Computed values

Calculations on a Pd atom occupying a Rh lattice site (site 1 of 3) in tetragonal Sr2Rh4AgSb3 [P-4m2] (1 of 16 replaced) with r2SCAN+SOC (remark: doubtful: it includes the strain energy of another functional's geometry) yield an energy of substitution of 0.09 eV.